{"compound": "Fe1 Pb1", "space_group": "P6/mmm", "method": "MACE-MPA-0 (machine-learned potential)", "remark": "without LO-TO splitting", "maximum zone-center phonon frequency (no LO-TO splitting) [1/cm]": 180}
{"compound": "Ga1 In2 P2 Sb1", "space_group": "I-4m2", "method": "r2SCAN meta-GGA", "minimum optical phonon frequency ω_min at the Γ point (imaginary modes negative) [1/cm]": 42.78, "lattice thermal conductivity (κxx + κyy + κzz)/3 at room temperature [W/mK]": 12.14, "κL perpendicular to c at room temperature [W/mK]": 14.12, "isotopically pure lattice thermal conductivity κ_pure at room temperature, averaged over x, y and z [W/mK]": 12.25}
{"compound": "RbBrF6", "space_group": "R-3m", "method": "HSE06 hybrid DFT", "calculated minimum direct band gap [eV]": 5.215}
{"compound": "ordered NbNiSi0.25Ge0.75", "space_group": "I4mm", "method": "r2SCAN meta-GGA", "formation energy per atom [eV per atom]": -0.5}
{"compound": "Ru3 Sc2 Sn1", "space_group": "Cmmm", "method": "HSE06 hybrid DFT", "minimum optical phonon frequency ω_min at the Γ point (imaginary modes negative) [1/cm]": 122.5}
{"compound": "Mg1 Pt2 Sr1 Ti1", "space_group": "I-4m2", "method": "GGA-PBEsol", "bulk modulus B0 [GPa]": 95}
{"compound": "Al1 C2 N2 Zr3", "space_group": "P3m1", "method": "HSE06 hybrid DFT", "calculated electronic band gap [eV]": 0.0}
{"compound": "RhPTe", "space_group": "P213", "method": "PBEsol+DMFT", "max. long-lived d moment (PM state) [μB]": 0.000, "largest unscreened (instantaneous) d-shell local moment [μB]": 1.166}
{"compound": "Cd3 Hg1 Se6 Zn2", "space_group": "P3m1", "method": "GGA-PBEsol", "minimum optical phonon frequency ω_min at the Γ point (imaginary modes negative) [1/cm]": 19.85, "lattice thermal conductivity (κxx + κyy + κzz)/3 at room temperature [W/mK]": 2.103, "κL perpendicular to c at room temperature [W/mK]": 2.433, "isotopically pure lattice thermal conductivity κ_pure at room temperature, averaged over x, y and z [W/mK]": 2.130}
{"compound": "Cd4MgSe2Te3", "space_group": "R3m", "method": "EV93", "calculated electronic band gap [eV]": 0.9}
{"compound": "Bi2Sb2S3Te3", "space_group": "R-3m", "system": "+4.5% shear strain between [1-100] and [0001]", "method": "DFT-LDA", "E_strain [meV atom⁻¹]": 6.509, "shear stress [GPa]": 1.697}
{"compound": "Hf1 Mg3 N3 Zr5", "space_group": "Cm", "method": "GGA-PBEsol", "mean atomic volume [Å³/atom]": 17}